Computed values

Hf2ZrRhAu2Al3 (space group #38) by r2SCAN+SOC (remark: doubtful: it includes the strain energy of another functional's geometry) -> formation energy from the elements -0.83 eV/atom
Al4NAsBiSb (space group #6) by GGA-PBEsol -> formation energy from the elements -0.22 eV/atom
YSi3 (space group #139), Ti_Y defect (17-fold site), 1-in-8 replacement by GGA-PBEsol -> substitution energy E_sub 1.54 eV
V7Ni6 (space group #166), Fe_V defect (6-fold site), 1-in-28 replacement by HSE -> near-Fermi-level density of states (DOS, window half-width ≈ 0.4 eV) 0.771 states/eV per atom
Hf2Zr2VSe10 (space group #12), ultrathin sheet, 2-layer-thick film by r²SCAN -> electron work function 5.91 eV
U2SbN2 (space group I4/mmm), (101) surface, 3.6 Å film by HSE (remark: doubtful: it includes the strain energy of another functional's geometry) -> surface energy γ 1.05 J/m²
Ga3Al3As4Sb2 (space group #156), neutral Sb_i defect, relative to the pure elements, supercell of 48 atoms by GGA-PBEsol (remark: doubtful) -> defect formation energy 3.29 eV
Na2SnGeF4Br2 (space group #6) by PET-MAD-S 1.6 (machine-learned potential) -> cell volume per atom 20.2 A^3/atom